DFT results

According to r²SCAN+rVV10, the etch step (*Si)3SiF + MeOH(g) → (*Si)3Si(OCH3) + HF(g) (MeOH replacing F) on Si(111), with one F on each top Si atom (1.15 nm² cell) has a change in outward dipole moment per cell from the initial surface to the transition state of 0.64 e Å, a Hirshfeld charge on the reacting Si atom at the transition state of 0.18 e, a Hirshfeld charge on the reacting F atom at the transition state of -0.22 e, a Hirshfeld charge on the reacting O atom at the transition state of -0.10 e, a Hirshfeld charge on the reacting H atom at the transition state of 0.14 e and a post-reaction outward dipole of the simulation cell minus that of the pre-reaction surface (any gas-phase product excluded) of 0.33 e Å.

According to r²SCAN+rVV10, the etch step (*O)GeF3 + HCl(g) → *OH + GeClF3(g) (HCl breaking the last Ge-O back bond; once the site has reacted with 2 HF; Ge in place of the reacting Si atom; the site also has a dative bond to *OH) on (101) surface of α-cristobalite SiO2 with a single-silanol density of 4.9 nm⁻² (1.63 nm² surface cell) has a post-reaction outward dipole of the simulation cell minus that of the pre-reaction surface (any gas-phase product excluded) of 0.05 e Å.